Calculated properties

Crystal  Space group  Method  Remark  Energy of mixing from Ag3VO4 and Ag3NbO4 in the C2/c structure [meV/atom]
Ag6NbVO8  C2  r2SCAN  doubtful: it includes the strain energy of another functional's geometry  0.569